Q: What does HSE06 hybrid DFT give for Hᵢ in Ge?
A: The trap level E_t − E_v (+/-) is 0.45 eV and the trap depth E_c − E_t (+/-) is 0.30 eV.

Q: What does r2SCAN meta-GGA give for the (101̄0) trigonal Co₂Ni₇ surface [P3̄1m] (terminated by a half layer of Ni over CoNi₂)?
A: The outward displacement of the outermost Ni atoms relative to the slab centre is -0.12 Å.

Task: estimate the r²SCAN with HSE06 band edges result for Li on Mg's site in Mg2GaSbN4 [Pmn21] (in equilibrium with the phases into which the crystal would decompose) (remark: further charges may be stable).
Answer: charge-state +1 formation energy (E_F at the VB maximum) 2.56 eV, charge-state 0 formation energy (E_F at the VB maximum) 2.32 eV and charge-state -1 formation energy (E_F at the VB maximum) 3.31 eV

Q: What does r2SCAN meta-GGA give for a disordered solid solution of Sn₀.₅Ti₀.₅O₂ [P4₂/mnm]?
A: The average nearest-neighbor distance d(Sn–O) is 2.05 Å and the average nearest-neighbor distance d(Ti–O) is 1.98 Å.